Simulation summary

When AlRu7 (No. 225) (sheared by +2.25% between the [110] and [001] axes) is calculated with DFT-PBEsol (remark: doubtful), the DOS within ~0.2 eV of EF is 1.133 states/eV per atom and the strain energy Es is 3.933 meV/atom. We ran DFT-r2SCAN on Al2RhV5 (No. 115) and found that its DOS within ~0.2 eV of EF is 0.657 states/eV per atom. When Fe2GePY (No. 107) ([110] axis strained by +2.4%, remaining dimensions unchanged) is calculated with DFT (LDA), the DOS within ~0.2 eV of EF is 0.550 states/eV per atom. We ran WC on Fe3V (No. 223) (remark: doubtful) and found that its DOS within ~0.2 eV of EF is 0.741 states/eV per atom, its spin polarisation of the electronic states near the Fermi level is 12.71 % and its largest local magnetic moment (spin contribution) is 2.160 μB. When HfNi3 (No. 59) is calculated with DFT-r2SCAN, the DOS within ~0.2 eV of EF is 0.441 states/eV per atom, the G_Hill is 75.65 GPa, the Young's modulus (Voigt–Reuss–Hill average) is 200.9 GPa, the Poisson's ratio from the Hill-averaged bulk and shear moduli is 0.328, the polycrystalline longitudinal elastic wave velocity vl is 5.048 km/s and the speed of sound (shear waves, polycrystal) is 2.555 km/s. When AgPPt5 (No. 123) is calculated with AM05, the DOS within ~0.2 eV of EF is 0.755 states/eV per atom. When Ta3Ni (Pm-3n) is calculated with LDA (VWN) (remark: doubtful: the average over energy may be far from the value at the Fermi level itself, and can even change the other way), the DOS within ~0.2 eV of EF is 1.002 states/eV per atom. When As2Se5 (C2/m) is calculated with rev-vdW-DF2, the DOS within ~0.2 eV of EF is 0.067 states/eV per atom.